Solute Mn atoms in hexagonal TaN (space group #189) (element-rich limits at μ_i = μ_i(pure element) or where a vacancy formation energy reaches zero, other compounds neglected) was studied in optB86b-vdW on r2SCAN geometries (remark: the same calculation in r2SCAN missed its lab check; may not be converged with the cell's size; this route is in doubt), where its activation energy for Ta-vacancy-mediated diffusion at equilibrium under Ta-rich conditions, referenced to the most stable site equals 7.28 eV and its activation energy for Ta-vacancy-mediated diffusion at equilibrium under N-rich conditions, referenced to the most stable site equals 4.60 eV.